First-principles data

DFT-r2SCAN gives a Ba$_{6}$PtAs$_{2}$(010) slab (C2/m, no. 12) (6.9 Å film) a density of states within about 0.2 eV of the Fermi level of 0.787 states/eV per atom.
HSE03 gives YbPdBi (F-43m) a density of states within about 0.2 eV of the Fermi level of 0.757 states/eV per atom and a mean Fermi velocity of 4.360 10⁵ m/s.
DFT-r2SCAN predicts that a BaNiGe(101) slab (P4/nmm, no. 129) (11.3 Å film) has a density of states within about 0.2 eV of the Fermi level of 0.733 states/eV per atom.
DFT-r2SCAN predicts that MoAl (P4/nmm, no. 129) has a density of states within about 0.2 eV of the Fermi level of 0.436 states/eV per atom and a mean Fermi velocity of 4.616 10⁵ m/s.
MS0 predicts that a (10$\bar{1}$0)-cut slab of RuB (about 12 Å thick) has a density of states within about 0.2 eV of the Fermi level of 0.342 states/eV per atom.
PBEsol+D3 gives a (110)-cut slab of CaHg (about 10 Å thick) a density of states within about 0.2 eV of the Fermi level of 0.746 states/eV per atom.
DFT-HSE06 predicts that a HfNi$_{3}$Zn$_{2}$(10$\bar{1}$0) slab (P$\bar{3}$m1, no. 164) (7.2 Å film) has a density of states within about 0.2 eV of the Fermi level of 0.428 states/eV per atom.
DFT-r2SCAN gives an YScPd$_{4}$Sn$_{2}$(11$\bar{2}$0) slab (R$\bar{3}$m, no. 166) (9.3 Å film) a density of states within about 0.2 eV of the Fermi level of 0.561 states/eV per atom.
DFT-PBEsol gives a (001) film of CrAl2 (about 12 Å thick, with Ga for the outermost Al) a density of states within about 0.2 eV of the Fermi level of 0.634 states/eV per atom, a spin polarisation near the Fermi level of 26.05 % and a largest spin moment on one atom of 3.018 μB.
r²SCAN+SOC predicts that a Ca$_{8}$Mg$_{2}$Rh(001) slab (C2/m, no. 12) (20.1 Å film) has a density of states within about 0.2 eV of the Fermi level of 0.901 states/eV per atom.
HISS+SOC gives a (110)-cut slab of Hf$_{2}$ZnIn (about 8 Å thick) a density of states within about 0.2 eV of the Fermi level of 0.765 states/eV per atom.
SOGGA predicts that BaCuZn2 (R-3m) has a density of states within about 0.2 eV of the Fermi level of 0.657 states/eV per atom and a mean Fermi velocity of 5.066 10⁵ m/s.
DFT-PBEsol gives a RhPd$_{4}$Ni$_{4}$(110) slab (I4/mmm, no. 139) (11.2 Å film) a density of states within about 0.2 eV of the Fermi level of 1.481 states/eV per atom, a spin polarisation near the Fermi level of -55.10 % and a largest spin moment on one atom of 0.918 μB.
DFT-PBEsol gives the (001) surface of Nb5Ru6Pd (Immm) (19.1 Å film) a density of states within about 0.2 eV of the Fermi level of 0.723 states/eV per atom.
HSE12 gives a (111)-cut slab of Cr$_{2}$Pt$_{6}$B (about 14 Å thick (on the ordered crystal's own axes), with Mo for the outermost Cr) a density of states within about 0.2 eV of the Fermi level of 0.178 states/eV per atom, a spin polarisation near the Fermi level of 57.24 % and a largest spin moment on one atom of 3.653 μB.
DFT-HSE06 gives a (110)-cut slab of Zr$_{2}$TaFe (about 9 Å thick) a density of states within about 0.2 eV of the Fermi level of 0.523 states/eV per atom and a spin polarisation near the Fermi level of -14.89 %.
DFT-HSE06 gives the (110) surface of PtAg2Cu3 (Pmmm) (4.4 Å film) (remark: doubtful) a density of states within about 0.2 eV of the Fermi level of 0.243 states/eV per atom.
HSE03 predicts that the (11-20) surface of Zr4GeC2As (P-6m2) (8.4 Å film) has a density of states within about 0.2 eV of the Fermi level of 0.315 states/eV per atom.
DFT-PBEsol predicts that a BaScSi(100) slab (P4/nmm, no. 129) (9.5 Å film) has a density of states within about 0.2 eV of the Fermi level of 1.228 states/eV per atom.
DFT-r2SCAN gives NbV4W5 (P4/mmm) a density of states within about 0.2 eV of the Fermi level of 0.775 states/eV per atom.
BLYP gives a WSi$_{2}$C$_{3}$(010) slab (Imm2, no. 44) (9.6 Å film) a density of states within about 0.2 eV of the Fermi level of 0.272 states/eV per atom.
DFT-PBEsol predicts that FeB$_{4}$ (P6$_{3}$/mmc, no. 194) has a density of states within about 0.2 eV of the Fermi level of 0.352 states/eV per atom, a spin polarisation near the Fermi level of 0.08 % and a largest spin moment on one atom of 0.442 μB.
HSE06+D3(BJ) predicts that a sheet of OsOCl2 (Immm) (2 layers) has a density of states within about 0.2 eV of the Fermi level of 0.175 states/eV per atom.
DFT-HSE06 predicts that a (100)-cut slab of Co$_{3}$Pt$_{2}$Ni$_{4}$ (about 11 Å thick (on the ordered crystal's own axes)) has a density of states within about 0.2 eV of the Fermi level of 0.229 states/eV per atom, a spin polarisation near the Fermi level of -10.45 % and a largest spin moment on one atom of 2.348 μB.
r²SCAN+SOC gives a Sc$_{3}$Pt$_{4}$In(10$\bar{1}$0) slab (R$\bar{3}$m, no. 166) (6.6 Å film) a density of states within about 0.2 eV of the Fermi level of 0.491 states/eV per atom.
WC predicts that Sc$_{4}$AgIn$_{2}$Ga (R$\bar{3}$m, no. 166) has a density of states within about 0.2 eV of the Fermi level of 0.906 states/eV per atom.
DFT-r2SCAN gives a Sr$_{6}$AlSb$_{2}$(10$\bar{1}$0) slab (P$\bar{6}$2m, no. 189) (7.5 Å film) a density of states within about 0.2 eV of the Fermi level of 0.475 states/eV per atom.
BLYP gives a LaPdAuGe$_{2}$(100) slab (P4/nmm, no. 129) (8.8 Å film) a density of states within about 0.2 eV of the Fermi level of 0.674 states/eV per atom.
GAM predicts that an AuAg$_{5}$(10$\bar{1}$0) slab (P$\bar{6}$2m, no. 189) (4.3 Å film) (remark: doubtful) has a density of states within about 0.2 eV of the Fermi level of 0.336 states/eV per atom.
DFT-r2SCAN gives a VRuRhZn(110) slab (F$\bar{4}$3m, no. 216) (4.2 Å film) (remark: doubtful) a density of states within about 0.2 eV of the Fermi level of 0.640 states/eV per atom.
BEEF-vdW gives a Cu$_{3}$SbTe$_{4}$(110) slab (Pmn2$_{1}$, no. 31) (11.1 Å film) a density of states within about 0.2 eV of the Fermi level of 0.583 states/eV per atom.
DFT-PBEsol predicts that a Ca$_{3}$Pd$_{2}$Au$_{7}$(100) slab (C2/m, no. 12) (4.5 Å film) (remark: doubtful) has a density of states within about 0.2 eV of the Fermi level of 0.457 states/eV per atom.